* RbPbYO3 in P21/m: r2SCAN+rVV10 splitting of the top two valence bands 0.06 eV
* FrGa3 in I-4m2: r²SCAN splitting of the top two valence bands 0.42 eV
* NaMgF₃ in Pnma: r²SCAN splitting of the top two valence bands 0.00 eV
* SmAsTe in Pnma: r2SCAN+rVV10 splitting of the top two valence bands 0.00 eV
* LiN₃·H₂O in P6₃/mcm: r²SCAN splitting of the top two valence bands 0.22 eV
* NaAgZn2Cl6 in C2/c: r2SCAN+rVV10 splitting of the top two valence bands 0.00 eV
* Cs₂TlAsBr₆ in Fm-3m: r2SCAN+rVV10 splitting of the top two valence bands 1.97 eV
* CsLiOsH₆ in Cm: r²SCAN splitting of the top two valence bands 0.17 eV